DFT results

Al₂Li₃ (R3̄m) by r²SCAN → a-axis resistivity at 300 K 9.8 uOhm cm, resistivity ρ_c at T = 300 K 12 uOhm cm
SrAg2Ge2 (I4/mmm) by r²SCAN → a-axis resistivity at 300 K 17 uOhm cm, resistivity ρ_c at T = 300 K 9.4 uOhm cm
NbNi6Al (P4/mmm) by r²SCAN → a-axis resistivity at 300 K 15 uOhm cm, resistivity ρ_c at T = 300 K 22 uOhm cm
ErOs₂Si₂ (I4/mmm) by r²SCAN → a-axis resistivity at 300 K 21 uOhm cm, resistivity ρ_c at T = 300 K 15 uOhm cm
Mg₂Pd₅Y (I4/mmm) by r²SCAN → a-axis resistivity at 300 K 9.7 uOhm cm, resistivity ρ_c at T = 300 K 7.4 uOhm cm
BiScZr (P4/nmm) by PBEsol+SOC → a-axis resistivity at 300 K 39 uOhm cm, resistivity ρ_c at T = 300 K 140 uOhm cm
VGaAl2 (I4/mmm) by r²SCAN → a-axis resistivity at 300 K 17 uOhm cm, resistivity ρ_c at T = 300 K 28 uOhm cm
Ga₃Ti₂Zn (Cmmm) by r²SCAN → a-axis resistivity at 300 K 11 uOhm cm, electrical resistivity along the b axis at 300 K 16 uOhm cm, resistivity ρ_c at T = 300 K 22 uOhm cm